Calculated properties

With GW (G₀W₀@r²SCAN), we obtain for CdGaSbTe (R3m) (start: r²SCAN) a calculated band gap of 0.6 eV.